First-principles data

At the rev-vdW-DF2 level, loss of one H atom from adsorbed CH₃CNCH₃ to the surface, forming CH₃NCCH₂* and H*, on Al-terminated RuAl(100) (remark: this method missed its lab check) shows a reaction barrier measured from the adsorbed reactant of 1.38 eV.